{"formula": "K₂ZrWO₆", "sg": "#225", "xc": "WC", "remark": "doubtful", "hole mass (harmonic mean over directions) [m_e]": 1.841}
{"formula": "TiReSn₂S₈", "sg": "#12", "xc": "DFT (r2SCAN)", "remark": "without LO-TO splitting", "highest zone-center phonon frequency [cm⁻¹]": 362}
{"formula": "zinc-blende CdS", "case": "ε = +1.5% along [111], all other strain components zero", "xc": "Stillinger-Weber (force field)", "energy relative to the unstrained cell [meV/atom]": 2.119, "uniaxial stress, positive in tension [GPa]": 1.807}
{"formula": "ZnY4Se7", "sg": "Cm", "xc": "PET-OMat-S (machine-learned potential)", "formation energy [eV per atom]": -1.62}
{"formula": "NaPSe2", "sg": "R-3m", "xc": "DFT (PBEsol)", "volume [Å³ per atom]": 21.1}
{"formula": "Al₂BAs₃", "sg": "#119", "xc": "hybrid DFT (HSE06)", "calculated band gap [eV]": 1.56}
{"formula": "Al₂In₂PAsSb₂", "sg": "#8", "xc": "DFT (r2SCAN)", "remark": "without LO-TO splitting", "highest zone-center phonon frequency [cm⁻¹]": 352}
{"formula": "La₃MoO₆", "sg": "#148", "xc": "CHGNet 0.3.0 (machine-learned potential)", "remark": "not the ground state; doubtful: it relaxed to a cell whose proportions differ from the given one's by over 8%", "shear modulus (Hill average) [GPa]": 35.36, "Young's modulus (Hill average) [GPa]": 95.94, "elastic constant C11 [GPa]": 174.0, "elastic constant C12 [GPa]": 91.81, "elastic constant C13 [GPa]": 86.91, "elastic constant C33 [GPa]": 135.5}
{"formula": "Y₂InO", "sg": "#166", "xc": "SevenNet-l3i5 (machine-learned potential)", "lowest optical phonon at the zone centre (negative if imaginary) [cm⁻¹]": -129.3}
{"formula": "NiIn2", "sg": "Fm-3m", "xc": "DFT (r2SCAN)", "formation energy [eV per atom]": -0.19}
{"formula": "Ga₄As₃Sb", "sg": "#156", "xc": "SG4", "volume [Å³ per atom]": 24.0}
{"formula": "Zr4Nb3", "sg": "I4/mmm", "xc": "hybrid DFT (HSE06)", "calculated band gap [eV]": 0.00}
{"formula": "In₄NSbAs₂", "sg": "#6", "xc": "DFT (PBEsol)", "formation energy [eV per atom]": 0.02}
{"formula": "YSi₂NbO₈", "sg": "#119", "xc": "DFT-LDA", "hole mass (harmonic mean over directions) [m_e]": 2.353}
{"formula": "BaIrAs2", "sg": "R-3m", "xc": "SevenNet-0 (machine-learned potential)", "remark": "doubtful: it relaxed to a cell whose proportions differ from the given one's by over 8%", "lowest optical phonon at the zone centre (negative if imaginary) [cm⁻¹]": 50.84}
{"formula": "Nb₅Ge", "sg": "#65", "xc": "DFT (PBEsol)", "resistivity at 300 K [μΩ cm]": 44.9}